## cyclo-CCH2CH2CHCHCHCH2CH adsorbed on Rh(211)
rev-vdW-DF2 results
minimum adsorbate–surface C–Rh distance: 2.03 Å
longest C–C bond in the adsorbed species: 1.54 Å